With r2SCAN meta-GGA, we obtain for Li2SnTeO6 in Pnn2 a mass density of 5.41 g/cm³, an E$_{compound}$ − E$_{competing}$ phases of -10 meV/atom and a cohesive energy (E$_{coh}$) of 4.32 eV atom⁻¹.